Compound & Case & Theory & Remark & gas-phase electronic contribution to the activation free energy at 25 °C [kJ/mol] & ΔΔG‡_solv (continuum model, 25 °C) [kJ/mol] & ZPE correction to the activation free energy at 25 °C [kJ/mol] & Thermal enthalpy component of the free energy barrier at 25 °C [kJ/mol] & −TΔS‡ at 25 °C [kJ/mol] \\
\hline
the aqueous cleavage of the Ge-Sn bond of GeF3-SnH3 (a cluster model of GeSn) by F⁻ & 3 further explicit waters, etchant at 1 mol/L, associative path & ωB97M-V/SMD//B3LYP-D4 & this method missed its lab check & 127.0 & 0.4 & -8.5 & -2.1 & 0.3 \\
rupture of the Ge–N bond of Ge(OH)3-NHGe(OH)3 (a molecular model of the oxidised surface of germanium nitride) by the OH⁻ anion in water & associative pathway, 3 additional explicit waters, etchant concentration 1 mol/L & ωB97M-V/SMD//B3LYP-D4 & this method missed its lab check & 50.4 & -8.2 & -14.0 & -1.6 & 2.1 \\
aqueous cleavage of the Si-O bond of Si(OSiH3)3-OH (a cluster model of SiO2) by OH⁻ & associative pathway, 3 additional explicit waters, etchant concentration 1 mol/L & ωB97M-V/SMD//B3LYP-D4 & this method missed its lab check & 35.6 & 25.1 & -1.0 & -8.5 & 20.3 \\
H3O⁺-mediated Sc–O bond hydrolysis in ScF2(H2O)–OSc(OH)2(H2O) (Sc2O3 cluster model) in aqueous solution & hydrolysis reaction, 3 additional explicit waters, etchant concentration 1 mol/L & ωB97M-V/SMD//B3LYP-D4 & this method missed its lab check; the metal has fewer neighbors than in many solids, so may react far more easily than its film; the metal may hold too few waters; ωB97M-V's barriers on metals are below measured ones; forms with a further bridge, which can be much lower, were left out & 58.3 & -6.8 & 0.9 & -5.5 & 10.6 \\
the aqueous cleavage of the Si-N bond of Si(NHSiH3)3-NH2 (a cluster model of silicon nitride) by F⁻ & 3 further explicit waters, etchant at 1 mol/L, associative path & ωB97M-V/SMD//B3LYP-D4 & this method missed its lab check; ωB97M-V's Si-N barriers are far below those from measured etch rates & -20.2 & 12.1 & 8.9 & -2.4 & 61.3 \\
Si-O bond scission in Si(CH3)(OH)2-OSiH3 (low-k OSG cluster model) by aqueous HF in the presence of H3PO4 & associative reaction path, 1 M etchant as a preformed complex, 3 added explicit waters & ωB97M-V/SMD//B3LYP-D4 & this method missed its lab check & -52.5 & 51.5 & 11.7 & -4.8 & 64.8 \\
the aqueous oxidation of the Si-Si bond of Si(AsH2)(SiH3)(OH)-SiH3 (a cluster model of silicon with arsenic) by H2O2 & 3 further explicit waters, etchant at 1 mol/L, multistep oxidation & ωB97M-V/SMD//B3LYP-D4 & this method missed its lab check & 16.2 & 33.9 & 2.7 & -2.3 & 58.5 \\
P–O scission by HF(aq) in PO(OH)2-OSi(OH)3 (PSG cluster model) & associative pathway, 3 additional explicit waters, etchant concentration 1 mol/L & ωB97M-V/SMD//B3LYP-D4 & this method missed its lab check & 37.8 & 62.2 & 3.4 & -2.0 & 4.6 \\
peracetic acid-mediated oxidation of the Ge–H bond of GeH(SiH3)(OH)-H (a molecular model of SiGe) in water & single-step oxidation in 1 M etchant, 3 extra water molecules treated explicitly & ωB97M-V/SMD//B3LYP-D4 & this method missed its lab check; B3LYP-D4 and ωB97M-V disagree, so the saddle may be misplaced; probably too high, as this functional overestimates saddles with a long O-O bond; ωB97M-V's barriers for Ge and SiGe are far above those from measured etch rates & 71.0 & 8.6 & -3.3 & 1.8 & 46.0 \\
the aqueous oxidation of the Ge-Ge bond of Ge(GeH3)F2-GeH3 (a cluster model of germanium) by HO2⁻ & 3 further explicit waters, etchant at 1 mol/L, multistep oxidation & ωB97M-V/SMD//B3LYP-D4 & this method missed its lab check; probably too high, as this functional overestimates saddles with a long O-O bond; ωB97M-V's barriers for Ge and SiGe are far above those from measured etch rates & 87.6 & 7.2 & -8.7 & 0.7 & 0.4 \\
Si–Si bond-breaking reaction in H2O solution between the OH⁻ anion and the SiH-Si backbond of the H-saturated Si9 single-dimer cluster representing the Si(100) surface & associative pathway, 3 additional explicit waters, etchant concentration 1 mol/L & ωB97M-V/SMD//B3LYP-D4 & this method missed its lab check & -105.7 & 84.5 & 11.8 & -2.4 & 61.1 \\
the aqueous cleavage of the Si-C bond of Si(OH)2F-CH2SiH3 (a cluster model of SiC or SiCO) by OH⁻ & 3 further explicit waters, etchant at 1 mol/L, associative path & ωB97M-V/SMD//B3LYP-D4 & this method missed its lab check & 103.4 & 14.5 & -6.2 & -2.3 & 5.7 \\
Ge-Ge bond oxidation by HO2⁻ in water (Ge cluster model GeHF2-GeH3) & 3 additional explicit water molecules, 1 M etchant, stepwise oxidation & ωB97M-V/SMD//B3LYP-D4 & this method missed its lab check; probably too high, as this functional overestimates saddles with a long O-O bond; ωB97M-V's barriers for Ge and SiGe are far above those from measured etch rates & 90.5 & 17.7 & -9.7 & 0.7 & 0.1 \\
Si–C bond cleavage by HF in the low-k organosilicate cluster model SiF3-CH3 in aqueous solution & 1 further explicit water, etchant at 1 mol/L, associative path & ωB97M-V/SMD//B3LYP-D4 & this method missed its lab check & 161.1 & -57.6 & -1.1 & -0.8 & 44.2 \\
wet-etch step in which aqueous HF cleaves the Si-H bond of SiGe (modeled as the cluster Si(GeH3)2F-H) & associative pathway, 3 additional explicit waters, etchant concentration 1 mol/L & ωB97M-V/SMD//B3LYP-D4 & this method missed its lab check & 40.4 & -17.7 & -6.6 & 2.5 & 45.9 \\
aqueous scission of the silicon–nitrogen bond in Si(NH2)3-NHSi(CH3)3 (a molecular model for SiCN) by HF in the presence of H3O⁺ & associative reaction path, 1 M etchant as a preformed complex, 3 added explicit waters & ωB97M-V/SMD//B3LYP-D4 & this method missed its lab check; probably overstates the barrier, as another protonated group would leave first; ωB97M-V's Si-N barriers are far below those from measured etch rates & 26.8 & 24.7 & -2.0 & -1.0 & 2.5 \\
rupture of the Si–N linkage of Si(NHSiH3)(OH)2–NHSiH3 (a molecular model of silicon nitride) on reaction with the F⁻ ion in water & associative pathway, 3 additional explicit waters, etchant concentration 1 mol/L & ωB97M-V/SMD//B3LYP-D4 & this method missed its lab check; ωB97M-V's Si-N barriers are far below those from measured etch rates & -33.4 & 20.7 & 10.6 & -8.1 & 75.0 \\
aqueous Si–N hydrolysis of the Si(OH)3-NH2 cluster model of SiN_x with water as the attacking species & microsolvated by 6 additional waters, in pure water, associative channel & ωB97M-V/SMD//B3LYP-D4 & this method missed its lab check; ωB97M-V's Si-N barriers are far below those from measured etch rates & -24.0 & 5.7 & 15.1 & -6.4 & 59.3 \\
the aqueous cleavage of the Si-Sn bond of SiH2(OH)-SnH3 (a cluster model of SiGeSn) by OH⁻ & 3 further explicit waters, etchant at 1 mol/L, associative path & ωB97M-V/SMD//B3LYP-D4 & this method missed its lab check & 34.1 & 9.5 & -0.3 & -4.6 & 14.3 \\
aqueous-phase Si–O bond cleavage by H2O in a Si(OSiH3)(CH3)2-OSiH3 cluster model of low-k organosilicate glass & microsolvated by 3 additional waters, in pure water, associative channel & ωB97M-V/SMD//B3LYP-D4 & this method missed its lab check & 71.1 & -5.2 & 11.8 & -4.5 & 56.1 \\
aqueous-phase scission of the germanium–silicon bond in GeH2(SiH3)-SiH3 (a molecular model for SiGe) by the OH⁻ ion & with 3 extra water molecules treated explicitly, 1 mol L⁻¹ etchant, direct pathway involving no adduct & ωB97M-V/SMD//B3LYP-D4 & this method missed its lab check; ωB97M-V's barriers for Ge and SiGe are far above those from measured etch rates & 11.6 & 61.9 & -3.7 & -0.6 & 51.7 \\
aqueous cleavage of the B-N bond of B(OH)2-NHBH2 (a cluster model of boron nitride) by HF & associative pathway, 3 additional explicit waters, etchant concentration 1 mol/L & ωB97M-V/SMD//B3LYP-D4 & this method missed its lab check & 9.8 & 7.6 & 0.4 & -1.7 & 52.8 \\
aqueous-phase scission of the silicon–oxygen bond in Si(OH)2F-OSiH3 (a molecular model for SiO2) by the OH⁻ ion & no further explicit waters, etchant at 1 mol/L, associative path & ωB97M-V/SMD//B3LYP-D4 & this method missed its lab check; with so few waters the separated reactants lie too high, so the etchant seems too reactive & 18.5 & 32.7 & -1.5 & -3.1 & 6.8 \\
oxidation of the Ge–Si bond in the SiGe cluster model Ge(SiH3)F2-SiH3 by H2O2 in aqueous solution & 3 additional explicit water molecules, 1 M etchant, stepwise oxidation & ωB97M-V/SMD//B3LYP-D4 & this method missed its lab check; ωB97M-V's barriers for Ge and SiGe are far above those from measured etch rates & 34.0 & -5.1 & -2.1 & 1.0 & 46.3 \\
the aqueous cleavage of the Si-Cl bond of SiCl(OH)2-Cl by water (helped by HF) & 3 further explicit waters, etchant at 1 mol/L, associative path & ωB97M-V/SMD//B3LYP-D4 & this method missed its lab check & 29.1 & -51.1 & 11.5 & -1.4 & 56.7 \\
the aqueous cleavage of the Si-N bond of Si(NH2)F2-NHSiH3 (a cluster model of silicon nitride) by OH⁻ & 3 further explicit waters, etchant at 1 mol/L, associative path & ωB97M-V/SMD//B3LYP-D4 & this method missed its lab check; ωB97M-V's Si-N barriers are far below those from measured etch rates & 93.3 & -25.5 & -14.4 & -0.4 & -0.9 \\
acid attack by aqueous H3O⁺ on the silicon nitride model cluster Si(NH2)2F-NHSiH3 with hydrolysis of its Si–N bond & associative pathway, 3 additional explicit waters, etchant concentration 1 mol/L & ωB97M-V/SMD//B3LYP-D4 & this method missed its lab check; probably overstates the barrier, as another protonated group would leave first; ωB97M-V's Si-N barriers are far below those from measured etch rates & 40.3 & -4.6 & -8.9 & -6.4 & 13.8 \\
hydrolytic Si–O cleavage facilitated by aqueous H2PO4⁻ in a Si(OH)3-OSi(OH)3 cluster representing SiO2 & associative pathway, 3 additional explicit waters, etchant concentration 1 mol/L & ωB97M-V/SMD//B3LYP-D4 & this method missed its lab check & 98.8 & -30.1 & -6.1 & -3.2 & 7.4 \\
aqueous Ge-Si oxidation by CH3CO3H (SiGe cluster model: GeHF2-SiH3) & 3 additional explicit water molecules, 1 M etchant, stepwise oxidation & ωB97M-V/SMD//B3LYP-D4 & this method missed its lab check; ωB97M-V's barriers for Ge and SiGe are far above those from measured etch rates & 87.3 & -65.9 & 3.2 & -1.9 & 56.3 \\
wet-etch step in which aqueous F⁻ with NH4⁺ cleaves the Si-Si bond of Si(SiH3)(OH)2-SiH3 (cluster model of Si) & associative reaction path, 1 M etchant as a preformed complex, 3 added explicit waters & ωB97M-V/SMD//B3LYP-D4 & this method missed its lab check & -55.1 & 32.2 & 7.4 & -0.7 & 56.5 \\
Ge–Si scission in SiGe by F⁻(aq) with NH4⁺(aq) (cluster model: Ge(SiH3)(OH)2-SiH3) & associative reaction path, 1 M etchant as a preformed complex, 3 added explicit waters & ωB97M-V/SMD//B3LYP-D4 & this method missed its lab check; ωB97M-V's barriers for Ge and SiGe are far above those from measured etch rates & 35.1 & 55.2 & -9.1 & -1.6 & 56.2 \\
Si-H bond cleavage in Si(GeH3)2F-H (SiGe cluster model) by aqueous OH⁻ & associative pathway, 3 additional explicit waters, etchant concentration 1 mol/L & ωB97M-V/SMD//B3LYP-D4 & this method missed its lab check & 78.9 & -2.0 & -14.5 & -2.2 & 2.8 \\